Computed values

rev-vdW-DF2 run on oxygen interstitial in the subsurface region of ScSi(010) (Sc-terminated), axes c < a < b, the most weakly bound atom of an adsorbed layer of 5.2 O atoms/nm² (3 per cell), with the others left on the surface, most stable site up to 2.15 Å deep finished: smallest of the three oxygen vibration frequencies in the rigid-lattice approximation = 356 cm⁻¹, O vib. freq. (fixed host, 2nd highest of 3 modes) = 570 cm⁻¹, O vib. freq. (fixed host, max. of 3 modes) = 631 cm⁻¹
rev-vdW-DF2 run on O adsorbed on W(110), 5.3 O/nm² adlayer (3 per cell), weakest-bound atom in its most stable position, in the presence of the other adatoms finished: smallest of the three oxygen vibration frequencies in the rigid-lattice approximation = 377 cm⁻¹, O vib. freq. (fixed host, 2nd highest of 3 modes) = 398 cm⁻¹, O vib. freq. (fixed host, max. of 3 modes) = 537 cm⁻¹
rev-vdW-DF2 run on O in-diffusion saddle point for the Al termination of RuAl(100), 9.8 oxygen adatoms per square nanometer (7 per cell), all left on the surface but the most weakly bound, which is between its best surface site and its best buried site no deeper than 2.15 Å (remark: the layer reconstructs the surface, and other reconstructions may be lower; a whole plane shifted sideways, so it may depend on the slab's size; rough, as the saddle is mainly a motion of other atoms; the saddle leads to a state with another adatom moved) finished: lower of the two O vibrational frequencies perpendicular to the path (host atoms fixed) = 466 cm⁻¹, upper transverse-mode frequency of oxygen in the rigid-lattice approximation = 579 cm⁻¹
DFT (r2SCAN) run on an extra O atom in amorphous W4N, in one cell, at the most stable site, with nearby atoms W 2.07, W 2.11, W 2.11, W 2.23 Å away (remark: a most stable site has a host atom moved to another place, and a lower one may have been missed; a learned potential made the glass) finished: lowest of the three local vibrational mode (LVM) frequencies of O in the frozen host = 452 cm⁻¹, intermediate of the three vibrational eigenfrequencies of the O atom in a static host = 487 cm⁻¹, ω_max of the three O vibrational modes in the frozen-host approximation = 507 cm⁻¹
rev-vdW-DF2 run on Ru(0001) with subsurface interstitial O, O adlayer at 15.7 at./nm² (9 at./cell), most weakly held atom buried at its energetically preferred site no more than 2.15 Å down, rest of the layer still on the surface finished: smallest of the three oxygen vibration frequencies in the rigid-lattice approximation = 568 cm⁻¹, O vib. freq. (fixed host, 2nd highest of 3 modes) = 588 cm⁻¹, O vib. freq. (fixed host, max. of 3 modes) = 705 cm⁻¹